Crystal & System & Method & Remark & Result \\
\hline
H-decorated O vacancy near the Al$_{2}$O$_{3}$ interface on the As-terminated In$_{0.5}$Ga$_{0.5}$As(001) surface & a-Al$_{2}$O$_{3}$ region, 1.8 Å from interface 1 (top face of As-terminated In$_{0.5}$Ga$_{0.5}$As(001) facing Al$_{2}$O$_{3}$) & DFT (r2SCAN) & one site in one model; one charge is only metastable; the glass itself may hold the carrier; the same calculation in HSE06 missed its lab check & transition level above valence band of In0.5Ga0.5As (+1/0) 0.33 eV; transition level above valence band of In0.5Ga0.5As (+1/-1) 0.30 eV; transition level above valence band of In0.5Ga0.5As (0/-1) 0.28 eV \\
As-vacancy defect near the interface of pseudomorphically strained In$_{0.5}$Al$_{0.5}$As on In$_{0.5}$Ga$_{0.5}$As(001) & 9.5 Å into In$_{0.5}$Ga$_{0.5}$As from interface 2, local environment 2 Ga + 2 In & HISS & one site in one model; one charge is only metastable; the defect moves or rebonds away from this site; not converged with the cell's size; the same calculation in HSE06 missed its lab check & transition level above valence band of In0.5Ga0.5As (-1/-3) 1.28 eV; transition level above valence band of In0.5Ga0.5As (-2/-3) 1.14 eV \\
near-interface Ga_As in the pseudomorphic In$_{0.5}$Ga$_{0.5}$As/InP(001) heterostructure & 3.8 Å into In$_{0.5}$Ga$_{0.5}$As from interface 1, local environment 2 Ga + 2 In & hybrid DFT (HSE06) & one site in one model; one charge is only metastable; this method missed its lab check & transition level above valence band of In0.5Ga0.5As (+2/+1) -0.28 eV; transition level below conduction band of In0.5Ga0.5As (+2/+1) 0.79 eV; transition level above valence band of InP (+2/+1) 0.19 eV; transition level below conduction band of InP (+2/+1) 1.14 eV; transition level above valence band of In0.5Ga0.5As (+1/0) -0.04 eV; transition level below conduction band of In0.5Ga0.5As (+1/0) 0.56 eV \\